| formula | space group | system | theory | calculated band gap [eV] |
|---|---|---|---|---|
| NaLi$_2$Sc$_3$N$_3$Cl$_3$(010) surface | Cm | 15.0 Å slab | HSEsol | 3.85 |